| formula | space group | case | method | remark | surface energy [J/m2] |
|---|---|---|---|---|---|
| CsCl-type LaAg | Pm-3m, No. 221 | (110)-oriented surface, film thickness 13.3 Å | WC | doubtful: it includes the strain energy of another functional's geometry | 0.86 |
| Ag₇Cu₂ | P-1, No. 2 | (100)-oriented surface, film thickness 9.3 Å | PBEsol | - | 1.26 |
| Hg₃Zn₂Se₂Te₃ | Cm, No. 8 | (010)-oriented surface, film thickness 6.5 Å | r²SCAN | - | 0.21 |
| MgZr₃Pt₂PdAl₂ | Amm2, No. 38 | (010)-oriented surface, film thickness 6.2 Å | r2SCAN+SOC | - | 2.16 |
| Nb₄Mn₅Al | P4/mmm, No. 123 | (110)-oriented surface, film thickness 4.3 Å | HSE06 | doubtful: it includes the strain energy of another functional's geometry | 1.39 |
| NbW2Mo3 | Cmmm | (010) surface, 9.5 Å film | HSE12s+SOC | doubtful: it includes the strain energy of another functional's geometry | 4.41 |
| Nb₂Rh₅Pt₅ | C2/m, No. 12 | (100)-oriented surface, film thickness 5.2 Å | PBEsol | - | 2.57 |
| Nb₂Ru | P-3m1, No. 164 | (10-10)-oriented surface, film thickness 15.6 Å | r2SCAN+SOC | doubtful: it includes the strain energy of another functional's geometry | 2.72 |